Computed values

| Compound | Case | Theory | Remark | Result |
|---|---|---|---|---|
| S-doped GaN (P63mc, 6.25% of N sites substituted, 2.7×10²¹ cm⁻³) | periodic array of neutral dopants, at the undoped r2SCAN lattice, no spin-orbit coupling | HSE06 on r²SCAN geometries | not checked against measurements; its carriers are neither clearly free nor bound; the conduction band edge is ill-defined | conduction band edge shift ΔEc on doping (lowest split level) -0.460 eV; spectral weight of the lowest CBM-derived level 74 %; shift with doping of the next-to-lowest level of the split conduction band minimum (CBM) 1.138 eV; spectral weight of the second-lowest sublevel of the split CBM 20 % |
| nitrogen-doped diamond (Fd-3m, 1.56% of C sites substituted, 2.8×10²¹ cm⁻³) | periodic array of neutral dopants, at the undoped r2SCAN lattice, site symmetry 3m, no spin-orbit coupling | LAK on r²SCAN geometries | not checked against measurements | doping-induced shift ΔE of the lowest sublevel of the split CB edge for minority-spin electrons -0.484 eV; share of the minority-spin CBM spectral weight carried by the lowest split level 29 %; ΔE_CBM (doped − undoped, 2nd-lowest sublevel, minority spin) -0.093 eV; minority-spin spectral weight of the second-lowest level of the split conduction band edge 48 %; shift on doping of the third-lowest level into which the conduction band edge splits (minority spin) 0.438 eV; spectral weight of the third-lowest level into which the conduction band edge splits (minority spin) 16 % |
| heavily antimony-doped β-Ga2O3 (C2/m) with dopants occupying 4.17% of the gallium sites (1.6×10²¹ atoms/cm³) | periodic array of neutral dopants, site beside 6 O, at the undoped r2SCAN lattice, site symmetry m, no spin-orbit coupling | r2SCAN | not checked against measurements; another form is close in energy, and other methods may prefer it; the conduction band edge is ill-defined | conduction band edge shift ΔEc on doping (lowest split level) -1.044 eV; spectral weight of the lowest CBM-derived level 48 %; shift with doping of the next-to-lowest level of the split conduction band minimum (CBM) 0.624 eV; spectral weight of the second-lowest sublevel of the split CBM 51 % |
| zinc-blende SiC (3C, F-43m) containing 7.6×10²⁰ Sn atoms/cm³ in place of 1.56% of the C atoms | periodic array of neutral dopants, at the undoped r2SCAN lattice, no spin-orbit coupling | LAK on r²SCAN geometries | not checked against measurements | conduction band edge shift ΔEc on doping (lowest split level) -0.220 eV; spectral weight of the lowest CBM-derived level 32 %; shift with doping of the next-to-lowest level of the split conduction band minimum (CBM) 0.047 eV; spectral weight of the second-lowest sublevel of the split CBM 66 % |